Simulation summary

MoSi4C5 [P3m1] (+3% uniaxial strain along [0001], other dimensions held) was studied in MACE-MPA-0 (machine-learned potential), where its energy relative to the unstrained cell equals 12.87 meV/atom and its uniaxial stress, positive in tension equals 12.55 GPa. Within PET-OMAD-S (machine-learned potential), the hafnium niobium molybdenum nitride Hf2NbMoN4 [No. 187] ((0001) in-plane biaxial strain of +0.5%) is found to have an energy relative to the unstrained cell of 0.784 meV/atom and a mean in-plane stress, positive in tension of 2.331 GPa. cubic KTaO3 (under uniaxial strain of -4.5% in the [111] direction) was studied in DFT (PBE), where its energy relative to the unstrained cell equals 21.98 meV/atom and its uniaxial stress, positive in tension equals -11.77 GPa. Within DFT-LDA, the magnesium zinc oxide MgZn2O3 [No. 44] ((001) in-plane biaxial strain of -1.6%) is found to have an energy relative to the unstrained cell of 1.792 meV/atom and a mean in-plane stress, positive in tension of -1.614 GPa. Within PET-OMat-S (machine-learned potential), YScAl2O6 [P-3m1] (+1% biaxial strain in the (10-10) plane, other dimensions held) is found to have an energy relative to the unstrained cell of 2.914 meV/atom and a mean in-plane stress, positive in tension of 4.020 GPa. An ultrathin sheet of HfSn2SSe5 (in-plane strain: -0.75%, biaxial) was studied in MACE-MPA-0 (machine-learned potential), where its energy relative to the unstrained cell equals 1.101 meV/atom and its mean in-plane stress, positive in tension equals -0.564 N/m. Within GFN1-xTB (tight binding), wurtzite AlAs [No. 186] ((0001) in-plane biaxial strain of +1.5%) is found to have an energy relative to the unstrained cell of 4.099 meV/atom and a mean in-plane stress, positive in tension of 1.972 GPa. K3TaNb2O9 [P4mm] (+3% uniaxial strain along [110], other dimensions held) was studied in DFT (PBEsol) (remark: doubtful), where its energy relative to the unstrained cell equals 11.11 meV/atom. Within DFT (PBE), an ultrathin sheet of molybdenum sulfide MoS2 (uniaxially strained by -0.5% along a shortest lattice vector) is found to have an energy relative to the unstrained cell of 0.353 meV/atom and a uniaxial stress, positive in tension of -0.636 N/m. Within SevenNet-0 (machine-learned potential), BaAg2Se2 [I4/mmm] (+1% biaxial strain in the (001) plane) is found to have an energy relative to the unstrained cell of 1.051 meV/atom and a mean in-plane stress, positive in tension of 0.653 GPa. Within CHGNet 0.3.0 (machine-learned potential), pseudobrookite Fe2TiO5 ((100) in-plane biaxial strain of +3%) is found to have an energy relative to the unstrained cell of 9.736 meV/atom and a mean in-plane stress, positive in tension of 3.902 GPa. Within DFT (PBE), 3R-CuInO2 ((10-10)-plane biaxial strain: +1.6%, cell clamped out of plane) is found to have an energy relative to the unstrained cell of 6.646 meV/atom and a mean in-plane stress, positive in tension of 4.786 GPa. Ag3BO3 [No. 167] ((0001) in-plane biaxial strain of -0.75%) was studied in DFT (PBE), where its energy relative to the unstrained cell equals 0.192 meV/atom and its mean in-plane stress, positive in tension equals -0.357 GPa. An ultrathin sheet of SnGeBi4Te8 (uniaxial strain of -1% in the sheet plane, transverse to the shortest primitive vector) was studied in PET-OMAD-S (machine-learned potential), where its energy relative to the unstrained cell equals 0.345 meV/atom and its uniaxial stress, positive in tension equals -0.474 N/m. ordered Mo0.25W0.75S2 [No. 160] ((0001) in-plane biaxial strain of -2.25%) was studied in PBE+D3(BJ), where its energy relative to the unstrained cell equals 17.40 meV/atom and its mean in-plane stress, positive in tension equals -7.248 GPa. C14 Laves phase TiFe2 [P63/mmc] (+3% uniaxial strain along [11-20], other dimensions held) was studied in DFT (PBEsol) (remark: doubtful), where its energy relative to the unstrained cell equals 10.19 meV/atom. Pb2HfNbO6 [P4/mmm] (+2.25% biaxial strain in the (100) plane) was studied in DFT (PBEsol), where its energy relative to the unstrained cell equals 14.83 meV/atom and its mean in-plane stress, positive in tension equals 7.748 GPa. BiInSb2Te6 [No. 8] (under uniaxial strain of +2% in the [010] direction) was studied in PBE+D3(BJ), where its energy relative to the unstrained cell equals 1.783 meV/atom and its uniaxial stress, positive in tension equals 0.904 GPa. Within MACE-MPA-0 (machine-learned potential), the magnesium cadmium cobalt oxide MgCd2CoO4 [No. 8] (-4.5% strain along the [001] axis, no transverse cell relaxation) (remark: doubtful) is found to have an energy relative to the unstrained cell of 14.12 meV/atom and a uniaxial stress, positive in tension of -6.666 GPa. Within MACE-MPA-0 (machine-learned potential), the lanthanum yttrium scandium oxide LaYSc2O6 [No. 164] ((0001) in-plane biaxial strain of -1.5%) is found to have an energy relative to the unstrained cell of 4.554 meV/atom and a mean in-plane stress, positive in tension of -3.370 GPa. K6Si2O7 [No. 14] (under uniaxial strain of +2.4% in the [010] direction) was studied in PET-OMAD-S (machine-learned potential), where its energy relative to the unstrained cell equals 1.648 meV/atom and its uniaxial stress, positive in tension equals 1.272 GPa. Within optB86b-vdW, MoSeTe [R3m] (+2.4% biaxial strain in the (0001) plane) is found to have an energy relative to the unstrained cell of 13.63 meV/atom and a mean in-plane stress, positive in tension of 3.896 GPa. Within MACE-MPA-0 (machine-learned potential), LiH [Fm-3m] (+1% biaxial strain in the (001) plane) is found to have an energy relative to the unstrained cell of 0.462 meV/atom and a mean in-plane stress, positive in tension of 0.906 GPa. Within SevenNet-0 (machine-learned potential), IrIn6Si2O8 [No. 225] ((001) in-plane biaxial strain of -3.6%) is found to have an energy relative to the unstrained cell of 10.24 meV/atom and a mean in-plane stress, positive in tension of -2.709 GPa.